magnesium carbonate (P321), uniaxially strained by +1% along [0001] | DFT (r2SCAN) | average transverse strain: -0.169 %
Hf2Ge (I4/mcm), uniaxially strained by -1% along [110] | DFT (r2SCAN) | average transverse strain: 0.238 %
Mg2ScPd3 (P4/mmm), +1.5% uniaxial strain along [110] | DFT (r2SCAN) | average transverse strain: -0.462 %
YAlN2 (P3m1), -1.5% uniaxial strain along [1-100] | DFT (r2SCAN) | average transverse strain: 0.477 %
Fe2CuAl3 (P4/mmm), uniaxially strained by -0.75% along [110] | DFT-PBEsol | average transverse strain: 0.191 %
infinite-layer SrCuO2, uniaxially strained by +2.4% along [110] | DFT (r2SCAN) | average transverse strain: -0.534 %
rutile germanium dioxide (P42/mnm), uniaxially strained by -0.8% along [001] | DFT (r2SCAN) | average transverse strain: 0.269 %
InAlPAs (P3m1), uniaxially strained by -3% along [1-100] | DFT (r2SCAN) | average transverse strain: 0.784 %